CaFeCoC2 (calcium iron cobalt carbide) (#119) by DFT-PBEsol -> D(E) averaged from about 0.4 eV below to about 0.4 eV above E_F 0.419 states/eV per atom, polycrystalline shear modulus in the Voigt-Reuss-Hill approximation 84.49 GPa, VRH Young's modulus 211.5 GPa, elastic constant C11 356.9 GPa, elastic constant C12 116.9 GPa, elastic constant C13 57.86 GPa
Ba-Sr-Ir compound Ba8Sr6Ir (#148), La substitutional on Ba (12-fold site), 1 in every 16 substituted by OFR2 -> D(E) averaged from about 0.4 eV below to about 0.4 eV above E_F 1.415 states/eV per atom
Cr8N (chromium nitride) (#136) by DFT-r2SCAN (remark: doubtful: the cells may be in different spin or electronic states, so their differences needn't come from the stated change) -> D(E) averaged from about 0.4 eV below to about 0.4 eV above E_F 0.878 states/eV per atom
HfNbCS (#187), Ti substitutional on Nb, 1 in every 8 substituted by HISS -> D(E) averaged from about 0.4 eV below to about 0.4 eV above E_F 0.262 states/eV per atom
Hf2Zr2S7Te (Pm) by r2SCAN+D3(BJ) -> D(E) averaged from about 0.4 eV below to about 0.4 eV above E_F 0.133 states/eV per atom
ordered W5Ge0.5Si2.5 (#5), Al substitutional on Si (next to 2 Ge and 8 W), 1 in every 10 substituted by DFT-HSE06 -> D(E) averaged from about 0.4 eV below to about 0.4 eV above E_F 0.408 states/eV per atom
MoAl5 (C2/c), Au substituting for Al (next to 10 Al and 2 Mo), 1 in 30 by DFT-HSE06 -> D(E) averaged from about 0.4 eV below to about 0.4 eV above E_F 0.153 states/eV per atom
NbRu2RhAl2 (P4mm), Au substituting for Ru (8-fold site), 1 in 8 by DFT-r2SCAN -> D(E) averaged from about 0.4 eV below to about 0.4 eV above E_F 0.452 states/eV per atom
HfWTi2O8 (hafnium tungsten titanium oxide) (#12), neutral W-on-Ti antisite, 36-atom simulation cell by DFT-r2SCAN -> D(E) averaged from about 0.4 eV below to about 0.4 eV above E_F 0.288 states/eV per atom, degree of spin polarisation around E_F 74.01 %, net spin magnetic moment per cell 7.998 Bohr magnetons, largest single-site spin moment (m_max) 0.892 Bohr magnetons
Mg-Sc-Pt compound MgSc3Pt2 (#26), Hf substitutional on Sc (site 1 of 3), 1 in every 12 substituted by DFT-r2SCAN -> D(E) averaged from about 0.4 eV below to about 0.4 eV above E_F 0.744 states/eV per atom
Y5Sb3 (yttrium antimonide) (#193), La substitutional on Y (15-fold site), 1 in every 20 substituted by DFT-HSE06 -> D(E) averaged from about 0.4 eV below to about 0.4 eV above E_F 0.614 states/eV per atom
CaRh3O4 (calcium rhodium oxide) (#223), N substitutional on O, 1 in every 16 substituted by DFT-r2SCAN -> D(E) averaged from about 0.4 eV below to about 0.4 eV above E_F 0.734 states/eV per atom
Sc3HfSn2C2 (scandium hafnium tin carbide) (#156), neutral C vacancy (next to 3 Hf and 3 Sc), 32-atom simulation cell by DFT-r2SCAN -> D(E) averaged from about 0.4 eV below to about 0.4 eV above E_F 0.382 states/eV per atom
Al4N2PAs (#160), Ga substitutional on Al (site 4 of 4), 1 in every 16 substituted by DFT-r2SCAN -> D(E) averaged from about 0.4 eV below to about 0.4 eV above E_F 0.072 states/eV per atom
Cu-Zn compound Cu7Zn (#225) by HISS -> D(E) averaged from about 0.4 eV below to about 0.4 eV above E_F 0.206 states/eV per atom
In3AsSb2 (#8) by DFT-HSE06 -> D(E) averaged from about 0.4 eV below to about 0.4 eV above E_F 0.293 states/eV per atom
Mn-Ir-Pt compound MnIrPt2 (#123), Ni substitutional on Ir, 1 in every 8 substituted by HISS -> D(E) averaged from about 0.4 eV below to about 0.4 eV above E_F 0.475 states/eV per atom, degree of spin polarisation around E_F -1.06 %, net spin magnetic moment per cell 2.201 Bohr magnetons, largest single-site spin moment (m_max) 4.409 Bohr magnetons
Rh-Cu compound Rh2Cu5 (#2), neutral Cu vacancy (next to 9 Cu and 3 Rh), 28-atom simulation cell by DFT-PBEsol -> D(E) averaged from about 0.4 eV below to about 0.4 eV above E_F 1.030 states/eV per atom
Fe-Rh-Zn-Sn compound FeRh4ZnSn2 (#123) by DFT-PBEsol -> D(E) averaged from about 0.4 eV below to about 0.4 eV above E_F 0.669 states/eV per atom, degree of spin polarisation around E_F -56.17 %, largest single-site spin moment (m_max) 3.155 Bohr magnetons
SrRh2O6 (strontium rhodium oxide) (#162) by DFT-HSE06 -> D(E) averaged from about 0.4 eV below to about 0.4 eV above E_F 0.272 states/eV per atom, degree of spin polarisation around E_F -100 %, largest single-site spin moment (m_max) 0.876 Bohr magnetons
SnTa2Te6 (P-1) by vdW-DF-C09 -> D(E) averaged from about 0.4 eV below to about 0.4 eV above E_F 0.516 states/eV per atom
TiHf4NbC6 (titanium hafnium niobium carbide) (#156), W substitutional on Hf (site 1 of 4), 1 in every 16 substituted by DFT-PBEsol -> D(E) averaged from about 0.4 eV below to about 0.4 eV above E_F 0.219 states/eV per atom
SrYPb6 (Fm-3m), Ag substituting for Pb, 1 in 24 by optB88-vdW -> D(E) averaged from about 0.4 eV below to about 0.4 eV above E_F 0.435 states/eV per atom
bcc Cr, substitutional Lu, 1 in every 32 substituted by DFT (LDA) -> D(E) averaged from about 0.4 eV below to about 0.4 eV above E_F 0.728 states/eV per atom
ZrTi2TaN4 (zirconium titanium tantalum nitride) (#10), F substitutional on N (next to 2 Ta, 3 Ti and 1 Zr), 1 in every 16 substituted by DFT-r2SCAN -> D(E) averaged from about 0.4 eV below to about 0.4 eV above E_F 0.381 states/eV per atom
CuSiP2 (#122) by DFT (LDA) -> D(E) averaged from about 0.4 eV below to about 0.4 eV above E_F 0.467 states/eV per atom
Ru2IrCuAl2 (P4/mmm), Mo substituting for Ru, 1 in 8 by DFT-r2SCAN -> D(E) averaged from about 0.4 eV below to about 0.4 eV above E_F 0.748 states/eV per atom
Si7C (#8), B substitutional on C (site 1 of 2), doped with 25% boron by optB88-vdW -> D(E) averaged from about 0.4 eV below to about 0.4 eV above E_F 0.109 states/eV per atom
Fe15Pd (Pm-3m), neutral Fe vacancy (site 2 of 4), 32-atom cell by DFT-PBEsol -> D(E) averaged from about 0.4 eV below to about 0.4 eV above E_F 1.010 states/eV per atom, degree of spin polarisation around E_F 9.69 %, net spin magnetic moment per cell 68.03 Bohr magnetons, largest single-site spin moment (m_max) 2.530 Bohr magnetons
Cu2HfAs2 (P-3m1) by DFT (LDA) -> D(E) averaged from about 0.4 eV below to about 0.4 eV above E_F 0.214 states/eV per atom
Ti4O5 (titanium oxide) (#87), Ta substitutional on Ti, doped with 25% tantalum by v2-sregTM -> D(E) averaged from about 0.4 eV below to about 0.4 eV above E_F 0.416 states/eV per atom
NiPtAl (Pnma) by DFT-r2SCAN -> D(E) averaged from about 0.4 eV below to about 0.4 eV above E_F 0.547 states/eV per atom